When a surface Hf atom (bonded to 5 O and F, and to N of the adsorbate; 3.4 Å below the adsorbate-free surface's top heavy atom) beside intact adsorbed NF3 on amorphous HfO2 with 6.7 F per nm² (coverage 0.84 per nm²) is calculated with HSE06 ΔSCF on r2SCAN+rVV10 geometries (remark: its lab check passed, but had no case like this; one small patch, and a learned potential made the glass; the surface is metastable, as it has a lower form; its calibration, in a metal, may not carry over; at best metastable, as a reacted form is lower; less sure for a transition metal in a compound), the core-level Hf 4f7/2 binding energy (from the vacuum level of the adsorbate-free surface, calibrated to one measured line) is 22.60 eV.